Task: estimate the PBEsol ΔSCF on r²SCAN+rVV10 geometries result for a C atom (bonded to H, 2 C and Zr, and to Ru of the surface) of intact adsorbed ZrCp(NMe2)3 on clean (0001) surface of ruthenium (surface coverage 0.99 nm⁻²) (remark: its lab check passed, but had no case like this; partly dissociated, with a bond stretched by over 18%).
Answer: BE(C 1s) relative to the Fermi edge with single-line experimental calibration 284.61 eV

Task: estimate the PBEsol ΔSCF on r²SCAN+rVV10 geometries result for a C atom (in C2H5; bonded to 2 H and C, and to 3 Ta of the surface) of reacted GaEt3 (split into C2H5Ga (on Ta), C2H5 (on Ta), C2H4 (on Ta) and H (on Ta)) on clean (110) surface of tantalum (surface coverage 0.81 nm⁻²) (remark: its lab check passed, but had no case like this; other products may be lower).
Answer: BE(C 1s) relative to the Fermi edge with single-line experimental calibration 284.82 eV

Task: estimate the PBEsol ΔSCF on r²SCAN+rVV10 geometries result for a C atom (bonded to 2 O and C) of intact adsorbed EtCOOH on bare anatase TiO2(101) (coverage 0.86 per nm²) (remark: less sure, as electrons probably drifted into a level that the hole pulls down).
Answer: C 1s BE (vs. E_vac of the adsorbate-free surface, one-point calibration to experiment) 294.53 eV

Q: What does RPBE ΔSCF on r²SCAN+rVV10 geometries give for a C atom (bonded to O and 2 C, and to Cu of the surface; C-O 1.32 Å, C-C 1.39 to 1.52 Å, C-surface Cu 2.28 Å) of intact adsorbed hexafluoroacetylacetone (enol) on bare Cu(100) (coverage 0.99 per nm²) (remark: its lab check passed, but had no case like this)?
A: The BE(C 1s) relative to the Fermi edge with single-line experimental calibration is 285.65 eV.